DFT results

Within LDA, a neutral Vac_Al center (5-fold site) in CaAgAl6 (P4/mmm) (vs. pure elements, 32 atoms/cell) (remark: doubtful: it includes the strain energy of another functional's geometry) is found to have an energy of formation of 1.13 eV. Within r2SCAN, a Pb_In center (site 2 of 3) in Sc5In3N8 (P4mm) (16.7% Pb doping) is found to have a lattice parameter a of 3.233 Å, a lattice constant c of 18.47 Å, a ⟨d_NN⟩ (dopant site, 6-fold coordination) of 2.363 Å and an atomic volume change ΔΩ/Ω_0 of 1.678 %. Within PBEsol, the (0001) surface of WCuAl (P3112) (10.6 Å film) is found to have an average DOS within approximately ±0.2 eV of the Fermi level of 0.703 states/eV per atom. Within PBEsol, a Mn_Zn center in Zn2AlTe4 (P-42m) (1 in every 8 substituted) is found to have a substitutional energy of 0.59 eV. the Ca2Cu2Ga(010) surface (C2/c) (slab thickness = 11.1 Å) was studied in HSE06, where its average DOS within approximately ±0.2 eV of the Fermi level equals 0.473 states/eV per atom. A Sn_Cu center (site 1 of 2) in Cu3AsS4 (I-42m) (1 in every 12 substituted) was studied in HSE06 (remark: doubtful: it includes the strain energy of another functional's geometry), where its substitutional energy equals 1.73 eV. Within r2SCAN, the AgAsS(001) surface (Pnma) (slab thickness = 11.8 Å) is found to have a workfunction of 4.83 eV. A Ge_Ta center in beta-TaNO (1 in every 8 substituted) was studied in HSE06, where its calculated energy separation between the highest filled and lowest empty states equals 1.796 eV, its total magnetization of the cell equals 1 Bohr magnetons and its largest single-site spin moment (m_max) equals 0.513 Bohr magnetons. Within PBEsol, BaLa2Co (P-3m1) is found to have an average volume per atom of 34.3 Å³ per atom. Within LDA, the (11-20) surface of Sr3SSe2 (P-3m1) (8.7 Å film) (remark: doubtful: it includes the strain energy of another functional's geometry) is found to have a specific surface energy of 0.94 J/m². Within MACE-MPA-0 (machine-learned potential), the VFeSb(10-10) surface (P63/mmc) (slab thickness = 11.3 Å) is found to have a specific surface energy of 0.79 J/m². A Mg_Pd center in MnP-type PdSi (1 in every 16 substituted) was studied in PBEsol, where its substitutional energy equals 1.90 eV. Within optB88-vdW, the IrIn2(110) surface (Fm-3m) (slab thickness = 4.5 Å) is found to have an average DOS within approximately ±0.2 eV of the Fermi level of 0.601 states/eV per atom. Within HISS+SOC, the Cs2TiClBr5(100) surface (I4mm) (slab thickness = 14.9 Å) is found to have a calculated band gap of 3.24 eV. A neutral Vac_Mg center (6-fold site) in Mg2GaAl3O8 (R3m) (supercell of 56 atoms) was studied in r2SCAN0, where its calculated widest gap in the density of states around E_F equals 3.867 eV, its calculated energy separation between the highest filled and lowest empty states equals 2.215 eV, its total magnetization of the cell equals 2 Bohr magnetons and its largest single-site spin moment (m_max) equals 0.536 Bohr magnetons. Within r2SCAN, CeGaO3 (Pnma) is found to have an average volume per atom of 11.7 Å³ per atom.